DFT results

According to r²SCAN+D3(BJ), Na2ZnSiSe4 (I-42m) has a static permittivity of 11.8.
At the DFT-PBEsol level, K3Al2GaSb3H3 (Cm) shows a static permittivity of 10.7.
According to DFT-PBEsol, CsAgPtF6 (P312) has a static permittivity of 5.6.
At the DFT-PBEsol level, HfSiS4 (I41/amd) shows a static permittivity of 14.8.